Calculated properties

| Compound | Space group | System | Method | Remark | Vacuum work function [eV] |
|---|---|---|---|---|---|
| Hf3RuPd2 | P4/mmm | (110) surface, 4.5 Å film | r2SCAN meta-GGA | - | 3.81 |
| Pd2Te | I4/mmm, No. 139 | (001) facet, 16.5 Å thick film | r2SCAN+rVV10 | - | 4.22 |
| Zr5RuFe4 | P4/mmm, No. 123 | (110) facet, 8.9 Å thick film | r2SCAN meta-GGA | doubtful | 4.16 |
| LaRhAsF | P4/nmm | (101) surface, 10.9 Å film | HSE12s | - | 2.67 |
| Sc2IrAl | P4/mmm, No. 123 | (110) facet, 7.0 Å thick film | r2SCAN+rVV10 | - | 4.15 |
| Sc4Rh2CuZn | R-3m | (10-10) surface, 3.9 Å film | r2SCAN+rVV10 | - | 3.22 |
| TaNi2Al3 | P4/mmm, No. 123 | (110) facet, 4.0 Å thick film | r2SCAN meta-GGA | - | 4.45 |
| Ta4In | I4/m, No. 87 | (001) facet, 3.5 Å thick film | r2SCAN meta-GGA | - | 3.46 |
| Ca2BeN2 | I4/mmm | (100) surface, 5.3 Å film | HSE06 hybrid DFT | doubtful | 3.73 |
| Sc3AsS2 | P-3m1, No. 164 | (10-10) facet, 12.9 Å thick film | HSE06 hybrid DFT | - | 3.62 |
| Ti6In2N | Fm-3m, No. 225 | (111) facet, 9.5 Å thick film | GGA-PBEsol | - | 4.56 |
| OsRuP4 | P2/m | (110) surface, 7.5 Å film | BLYP | - | 4.66 |
| Hf2Ti4In2C | I4/mmm | (101) surface, 19.6 Å film | r2SCAN meta-GGA | - | 4.33 |
| VW2Si6 | Immm, No. 71 | (010) facet, 7.8 Å thick film | GGA-PBEsol | - | 4.40 |
| Y3Sc2 | C2/c | (001) surface, 4.1 Å film | HSE06 hybrid DFT | - | 3.03 |
| Zr3Ni | Cmcm, No. 63 | (100) facet, 8.0 Å thick film | HSEsol | - | 3.32 |
| HfTaW2Si2 | Fmm2, No. 42 | (110) facet, 4.4 Å thick film | HSE06 hybrid DFT | - | 4.03 |
| YScGe2 | Pmc2_1, No. 26 | (010) facet, 5.6 Å thick film | GGA-PBEsol | - | 3.38 |
| LaPt4Zn2Al | R-3m, No. 166 | (10-10) facet, 4.9 Å thick film | GGA-PBEsol | - | 3.89 |
| ordered Sb2Se0.5Te2.5 | Imm2, No. 44 | (100) facet, 6.5 Å thick film | r2SCAN meta-GGA | - | 4.64 |
| MnPdTe2 | R3m | sheet, 2 layers | r2SCAN meta-GGA | doubtful | 5.00 |
| Mg3Pd2Ag3 | P-62m, No. 189 | (10-10) facet, 6.3 Å thick film | mBEEF | - | 4.10 |
| SrLaCu2Sb2 | P-3m1 | (11-20) surface, 8.8 Å film | SG4 | - | 3.16 |
| Cu2SnBr6 | - | neutral antisite copper on the tin sublattice in a sheet, 36-site supercell | r2SCAN+D3(BJ) | - | 6.16 |